Simulation summary

We ran LDA on Cd4S3Te3Zn2 [No. 156] and found that its computed VBM–CBM gap is 0.00 eV. When SeTe2Ti3 [No. 155] (lattice fixed to that of Zr3Te2Se) is calculated with PET-OMat-S (machine-learned potential), the G_Hill is 40.83 GPa, the E_VRH is 94.09 GPa, the C11 is 83.02 GPa, the C12 is 12.01 GPa, the C13 is 24.98 GPa and the C33 is 129.8 GPa.